* Ca4CCl4 in I4/mmm: PET-OMAD-S (machine-learned potential) bulk modulus B_0 51 GPa